compound	symmetry	case	measured	functional	remark	result
tetragonal Mo2TiZrSi2	P4mm	-	-	HSE06 hybrid DFT	-	formation energy -0.6 eV/atom
rhombohedral ordered InP0.5As0.5	R-3m	-	-	GFN1-xTB (tight binding)	-	lowest optical phonon at the zone centre (negative if imaginary) 23.91 cm⁻¹
TiMoGe4	Cmmm	-	-	r2SCAN meta-GGA	-	density 7.794 g/cm³; mean distance to the nearest neighbour 2.707 Å; lattice constant a 4.726 Å; lattice constant b 8.324 Å; lattice constant c 4.704 Å; mean distance from the Ti site to its 10 nearest neighbours 2.734 Å
HfGaSi	Imma	-	-	DFT (PBEsol)	-	volume 16 Å³/atom
tetragonal AlPt2MgSr	I-4m2	-	-	DFT (PBEsol)	-	elastic constant C33 146.2 GPa; elastic constant C44 31.49 GPa; Poisson's ratio (Hill average) 0.352; longitudinal speed of sound in a polycrystal 3.891 km/s; transverse speed of sound in a polycrystal 1.857 km/s; elastic Debye temperature 228.3 K
rhombohedral BiYO3	R3c	-	-	MACE-MPA-0 (machine-learned potential)	-	formation energy -2.5 eV/atom
hexagonal PbPdLa	P6_3mc	-	-	r2SCAN meta-GGA	-	density of states within about 0.2 eV of the Fermi level 0.578 states/eV per atom
monoclinic Au6Rb2Se3S	Cm	-	-	PET-MAD-S 1.6 (machine-learned potential)	-	shear modulus (Hill average) 5.25 GPa; Young's modulus (Hill average) 14.09 GPa; Poisson's ratio (Hill average) 0.343; longitudinal speed of sound in a polycrystal 1.683 km/s; transverse speed of sound in a polycrystal 0.823 km/s; elastic Debye temperature 89.62 K
monoclinic ZrHfS3Se	Pm	-	-	DFT-LDA	doubtful	mean electron effective mass 0.49 m_e
orthorhombic ordered Sn0.25Si0.75O2	Pmmm	-	-	r2SCAN+rVV10	-	volume 9 Å³/atom
trigonal Ta4Ba5O15	P-3m1	under biaxial strain of +1% in the (0001) plane	-	DFT (PBEsol)	-	energy relative to the unstrained cell 2.371 meV/atom; mean in-plane stress, positive in tension 2.662 GPa
monoclinic Zn2Ca3P4	C2/m	-	-	MACE-MPA-0 (machine-learned potential)	-	elastic Debye temperature 396.2 K
PdPtGe2S4Se2	Cm	-	-	mTASK	-	hole mass (harmonic mean over directions) 0.978 m_e
cubic PdSi2	Fm-3m	-	-	PET-OMAD-S (machine-learned potential)	-	formation energy -0.3 eV/atom
L12 Pd3Cr	-	-	-	r2SCAN meta-GGA	-	theoretical band gap 0.0 eV
rhombohedral Hg2Cd3Se2Te3	R3m	-	-	MACE-MPA-0+D3(BJ) (machine-learned potential)	-	bulk modulus 41 GPa
cubic RhMoVTa	F-43m	-	-	HSE06 hybrid DFT	-	density of states within about 0.2 eV of the Fermi level 0.881 states/eV per atom; mean Fermi velocity 3.038 10⁵ m/s
MnCoIrSn	Pmmm	-	-	DFT (PBEsol)	-	density of states within about 0.2 eV of the Fermi level 0.699 states/eV per atom; mean Fermi velocity 2.297 10⁵ m/s; spin polarisation near the Fermi level 5.90 %; shear modulus (Hill average) 71.58 GPa; Young's modulus (Hill average) 191.2 GPa; largest spin moment on one atom 3.430 μB
monoclinic Sn5SrTe6	C2/m	-	-	optB86b-vdW	doubtful: it includes the strain energy of another functional's geometry	formation energy -0.5 eV/atom
orthorhombic TlPd5	Cmmm	-	-	DFT (PBEsol)	-	lowest optical phonon at the zone centre (negative if imaginary) 99.58 cm⁻¹
tetragonal MgBaCs2I2Br4	I4/mmm	-	-	SG4	-	hole mass (harmonic mean over directions) 1.421 m_e
cubic ZnMnIn2F6	Fm-3m	under biaxial strain of +1% in the (110) plane	-	HSE06 hybrid DFT	-	net magnetic moment 0.5 μB/atom
YAgTe2	P2/m	-	-	DD-RSH-CAM+SOC	-	theoretical smallest direct gap 1.671 eV
monoclinic Hg4SnS2Te3	Cm	-	-	r2SCAN meta-GGA	without LO-TO splitting	highest zone-center phonon frequency 295 cm-1
orthorhombic Ag7Co	Fmmm	-	-	DFT (PBEsol)	-	density of states within about 0.4 eV of the Fermi level 0.611 states/eV per atom; shear modulus (Hill average) 39.32 GPa; Young's modulus (Hill average) 106.8 GPa; largest spin moment on one atom 1.760 μB; Poisson's ratio (Hill average) 0.358; longitudinal speed of sound in a polycrystal 4.096 km/s
tetragonal Hg5S2SeTe2	I-4m2	-	-	Stillinger-Weber (force field)	-	elastic constant C44 21.90 GPa; Poisson's ratio (Hill average) 0.352; longitudinal speed of sound in a polycrystal 3.021 km/s; transverse speed of sound in a polycrystal 1.442 km/s; elastic Debye temperature 157.4 K
stannite ZnCu2SiTe4	I-42m	-	-	r2SCAN meta-GGA	-	volume 27 Å³/atom
SiC	P-6m2	-	SiC (4H, P63mc): band gap 3.26 eV (300 K)	HSE06 hybrid DFT	-	theoretical band gap 2.6 eV
tetragonal CoMg4	I4/m	-	-	LDA (VWN)	-	density of states within about 0.2 eV of the Fermi level 0.421 states/eV per atom
monoclinic RbC2N2Br	C2/m	-	-	DFT (PBEsol)	-	theoretical band gap 5.3 eV
orthorhombic molybdenum trisulphide	Imma	under biaxial strain of +1% in the (001) plane	-	GFN1-xTB (tight binding)	without LO-TO splitting	highest zone-center phonon frequency 413 cm-1
rhombohedral aluminium sulphide	R-3	-	-	r2SCAN meta-GGA	without LO-TO splitting	highest zone-center phonon frequency 457 cm-1